Calculated properties

beta-Ga2O3, complex formed by a gallium self-interstitial and a magnesium substitutional on gallium (Ga_i–Mg_Ga), net charge 0, at the Ga lattice position having 6 O atoms 1.94 to 2.08 Å away / r²SCAN / Bader charge of O (one atom 5.3 Å from the defect's centre) -1.31 e
low-cristobalite SiO2 (101) facet terminated by single silanols at 4.9/nm², surface O atom (bonded to Si, and to Ge of the adsorbate; 0.1 Å above the adsorbate-free surface's top heavy atom) beside the adsorbed product of the step O-Ge(OMe)3* + Sb(SiMe3)3 → O-Ge(OMe)2(Sb(SiMe3)2)* + SiMe3(OMe) (earlier: Ge(OMe)4 binds at O-H and loses OMe as MeOH), θ = 0.61 nm⁻² / r2SCAN on r2SCAN+rVV10 geometries (remark: the product may have lower forms) / Bader charge of O (ground state) -1.46 e
pristine (001) facet of m-HfO2, surface O atom (bonded to Hf, and to W of the adsorbate; 1.1 Å above the adsorbate-free surface's top heavy atom) beside intact adsorbed WF6, θ = 0.95 nm⁻² / r2SCAN on r2SCAN+rVV10 geometries (remark: the surface is metastable, as it has a lower form; at best metastable, as a reacted form is lower; a bond of the surface opens; less sure, as electrons probably drifted into a level that the hole pulls down) / Bader charge of O (with the core hole, counting its charge) -0.56 e
bare monoclinic ZrO2(-111), surface O atom (bonded to 3 Zr, and to Si of the adsorbate; 0.4 Å below the adsorbate-free surface's top heavy atom) beside intact adsorbed Si(OEt)4, coverage 0.75 per nm² / r2SCAN on r2SCAN+rVV10 geometries / Bader charge of O (ground state) -1.47 e / Bader charge of O (with the core hole, counting its charge) -0.89 e